formula; space group; functional; bulk modulus B_0 [GPa]
La2GeBr2; R-3m; MACE-MPA-0+D3(BJ) (machine-learned potential); 20
PtAuGe2; Pnnm, orthorhombic; SevenNet-l3i5 (machine-learned potential); 111
Ba2ZrSnO6; Fm-3m, cubic; GGA-PBEsol; 159
Mg2HfSiO6; R3, rhombohedral; MACE-MPA-0 (machine-learned potential); 148